Calculated properties

- Ca1 Mn1 Se3 Sr1 (Cmcm), Ag_{Mn}, 1 out of 6: TM (remark: not the ground state; doubtful: it includes the strain energy of another functional's geometry) substitution energy 0.8 eV
- B3 BeSe, Ge_{Se}, 1 out of 27: LDA (remark: doubtful: it includes the strain energy of another functional's geometry) substitution energy 4.5 eV
- Hf2 Pt2 Sc1 (P4/mbm), Ti_{Sc}, 1 out of 6: r2SCAN substitution energy 0.5 eV
- Ag3Cu2Al5 (Cm), Ga substituting for Al (next to 1 Ag, 6 Al and 5 Cu), 1 in 15: SCAN+rVV10 (remark: doubtful: it includes the strain energy of another functional's geometry) substitution energy 0.2 eV
- Nb2 Pd1 S6 (C2/m), Ti_{Nb}, 1 out of 6: PET-OMAD-S (machine-learned potential) (remark: doubtful: it includes the strain energy of another functional's geometry) substitution energy -0.2 eV
- S1 Se1 Zr1 (P3m1), As_{Se} (site 5 of 5), 1 out of 15: r2SCAN+D3(BJ) substitution energy 2.3 eV
- As3 Ca1 Rh4 (P4/mmm), P_{As} (8-fold site), 1 out of 12: r2SCAN substitution energy -0.6 eV
- Ta2Nb2RuCo7 (C2/m), Zn substituting for Co (site 3 of 4), 1 in 21: PBEsol substitution energy 0.3 eV
- B20 NiSi (P2₁3), Li_{Ni}, 1 out of 16: LDA (remark: doubtful: it includes the strain energy of another functional's geometry) substitution energy 1.2 eV
- rutile VO₂, P_{V}, 1 out of 8: vdW-DF (remark: doubtful: it includes the strain energy of another functional's geometry) substitution energy 3.2 eV
- Mg5GaSn (P4/mmm), In substituting for Ga, 1 in 8: AM05 (remark: doubtful: it includes the strain energy of another functional's geometry) substitution energy 0.4 eV
- SrPdSb (P63/mmc), Ag substituting for Pd, 1 in 12: TM (remark: doubtful: it includes the strain energy of another functional's geometry) substitution energy 0.5 eV
- Fe1 Pt5 (C2/m), Al_{Pt} (site 2 of 3), 1 out of 40: r2SCAN substitution energy -2.0 eV
- Zn2SnSiN4 (Pmn21), Ga substituting for Si, 1 in 4: HSE06 (remark: doubtful: it includes the strain energy of another functional's geometry) substitution energy 4.4 eV
- skutterudite RhP₃, Ru_{Rh}, 1 out of 8: r2SCAN+rVV10 substitution energy 0.4 eV
- Cd3 Mg3 Se5 Te1 (P3m1), I_{Se} (site 5 of 5), 1 out of 20: PBEsol substitution energy 1.3 eV
- NiAs-type AlP, Sn_{P}, 1 out of 18: PBEsol (remark: doubtful) substitution energy 1.9 eV
- atokite (Pd₃Sn), Hf_{Pd}, 1 out of 24: LAK (remark: doubtful: it includes the strain energy of another functional's geometry) substitution energy -0.3 eV
- Au1 Pt5 (P4/mmm), Al_{Pt} (site 3 of 3), 1 out of 20: r2SCAN substitution energy -3.0 eV
- Ca2 Pd3 Pt1 Si4 (C222), Al_{Si} (site 3 of 3), 1 out of 12: SOGGA (remark: doubtful: it includes the strain energy of another functional's geometry) substitution energy 0.4 eV
- Al2 Ru1 (I4/mmm), Ta_{Ru}, 1 out of 9: PBEsol (remark: doubtful) substitution energy 2.9 eV
- Hf1 O3 Sr1 (Cmcm), In_{Sr} (4-fold site), 1 out of 8: r2SCAN+D3(BJ) (remark: doubtful: it includes the strain energy of another functional's geometry) substitution energy 5.5 eV
- Al4 Co1 Ni2 (R-3m), Au_{Ni}, 1 out of 8: HSE06 substitution energy 1.0 eV
- Au1 In4 Pd1 Sr2 (Amm2), Pt_{Pd}, 1 out of 4: SCAN+rVV10 (remark: doubtful: it includes the strain energy of another functional's geometry) substitution energy -0.5 eV